First-principles data

compound & symmetry & functional & result & measured \\
\hline
rhombohedral Au2 Eu3 & R-3, rhombohedral & r2SCAN & density 9.49 g/cm3; E$_{hull}$ (compound itself excluded from the hull) -9 meV per atom; energy of cohesion 3.42 eV atom⁻¹; density of states at the Fermi level 0.73 per eV per atom & - \\
hexagonal MnPtGa & - & PBE & density 11.75 g/cm3; E$_{hull}$ (compound itself excluded from the hull) 12 meV per atom; energy of cohesion 4.45 eV atom⁻¹; density of states at the Fermi level 0.54 per eV per atom & - \\
Th2S3 & Pnma & r2SCAN & density 7.92 g/cm3; E$_{hull}$ (compound itself excluded from the hull) 0 meV per atom; energy of cohesion 6.38 eV atom⁻¹; density of states at the Fermi level 0.43 per eV per atom & density 7.87 g/cm³ (Sb2S3 type, theoretical density from lattice parameters, X-ray diffraction) \\
Na2Bi2Fe3F17 & P-1 & r2SCAN+rVV10 & density 4.77 g/cm3; E$_{hull}$ (compound itself excluded from the hull) 47 meV per atom; energy of cohesion 4.23 eV atom⁻¹ & - \\
CaCoSi & P4/nmm & PBEsol & density 3.90 g/cm3; density of states at the Fermi level 0.63 per eV per atom & - \\
tetragonal Ac3 Bi2 Sb1 & I4/mmm, tetragonal & r2SCAN & density 8.34 g/cm3; E$_{hull}$ (compound itself excluded from the hull) 2 meV per atom; energy of cohesion 4.32 eV atom⁻¹; density of states at the Fermi level 0.019 per eV per atom & - \\
rhombohedral Br2 P2 Ti1 Zr2 & R-3m, rhombohedral & r2SCAN+rVV10 & density 5.22 g/cm3; energy of cohesion 5.28 eV atom⁻¹; density of states at the Fermi level 0.55 per eV per atom & - \\
rhombohedral C1 Lu2 Se1 & R-3m, rhombohedral & rev-vdW-DF2 & density 9.97 g/cm3; E$_{hull}$ (compound itself excluded from the hull) -81 meV per atom & - \\
GdZrF7 & P21 & r2SCAN & density 4.41 g/cm3; E$_{hull}$ (compound itself excluded from the hull) 19 meV per atom; energy of cohesion 5.95 eV atom⁻¹ & - \\
rhombohedral cadmium hafnate & R32, rhombohedral & r2SCAN & density 8.68 g/cm3; E$_{hull}$ (compound itself excluded from the hull) 64 meV per atom; energy of cohesion 5.91 eV atom⁻¹ & - \\
NaMn2O4 & P-1 & r2SCAN+U & density 3.99 g/cm3 & - \\
V2MoN3 & R-3m & PBE & density 7.32 g/cm3; E$_{hull}$ (compound itself excluded from the hull) 26 meV per atom; energy of cohesion 6.37 eV atom⁻¹; density of states at the Fermi level 0.30 per eV per atom & - \\
orthorhombic manganese difluoride & Pnma, orthorhombic & r2SCAN+U & density 4.34 g/cm3; E$_{hull}$ (compound itself excluded from the hull) 14 meV per atom & MnF2 (tetragonal, P42/mnm): density 3980 kg/m³ (298 K) \\
cubic Ga12 Pd1 U4 & Im-3m, cubic & r2SCAN & density 9.84 g/cm3; E$_{hull}$ (compound itself excluded from the hull) -48 meV per atom; energy of cohesion 4.01 eV atom⁻¹; density of states at the Fermi level 0.34 per eV per atom & - \\
orthorhombic Bi2 Cs3 Tl3 & Cmcm, orthorhombic & PBE & density 5.70 g/cm3; E$_{hull}$ (compound itself excluded from the hull) -42 meV per atom; energy of cohesion 1.94 eV atom⁻¹ & - \\
MgSO3·5H2O & P1 & r2SCAN+rVV10 & density 1.92 g/cm3; E$_{hull}$ (compound itself excluded from the hull) 30 meV per atom; energy of cohesion 3.88 eV atom⁻¹ & - \\
P2O5 & Pmn21 & r2SCAN+rVV10 & density 2.44 g/cm3; E$_{hull}$ (compound itself excluded from the hull) 73 meV per atom; energy of cohesion 5.14 eV atom⁻¹ & P2O5 (phase not stated): cohesive energy 3385.8 kJ/mol (atomization enthalpy from thermochemical formation enthalpies); P4O10 (phase not stated): density 2300 kg/m³ (298 K) \\
belloite (Cu(OH)Cl) & - & r2SCAN+rVV10 & density 3.85 g/cm3; E$_{hull}$ (compound itself excluded from the hull) -7 meV per atom; energy of cohesion 3.58 eV atom⁻¹ & Cu(OH)Cl (hexagonal): density 3.78 g/cm³ \\
monoclinic I2 O1 Ta1 & C2/m, monoclinic & r2SCAN+rVV10 & density 7.07 g/cm3; energy of cohesion 4.97 eV atom⁻¹ & - \\
orthorhombic Pa2 Pt2 Sn1 & Cmmm, orthorhombic & r2SCAN & density 14.74 g/cm3; E$_{hull}$ (compound itself excluded from the hull) 35 meV per atom; energy of cohesion 6.38 eV atom⁻¹; density of states at the Fermi level 0.91 per eV per atom & - \\
triclinic Co1 Hg1 Mg1 O6 W1 & P1, triclinic & r2SCAN+U & density 6.99 g/cm3; E$_{hull}$ (compound itself excluded from the hull) 147 meV per atom & - \\
cubic potassium hexaiodorhenate(IV) & Fm-3m, cubic & PBE & density 4.50 g/cm3; E$_{hull}$ (compound itself excluded from the hull) 69 meV per atom; energy of cohesion 2.57 eV atom⁻¹ & - \\
cubic C1 Ni3 Si1 & Pm-3m, cubic & r2SCAN & density 6.94 g/cm3; E$_{hull}$ (compound itself excluded from the hull) 456 meV per atom; energy of cohesion 5.14 eV atom⁻¹; density of states at the Fermi level 0.42 per eV per atom & - \\
cubic Gd1 Tl3 & Pm-3m, cubic & r2SCAN & density 11.94 g/cm3; E$_{hull}$ (compound itself excluded from the hull) -24 meV per atom; energy of cohesion 2.87 eV atom⁻¹; density of states at the Fermi level 0.52 per eV per atom & - \\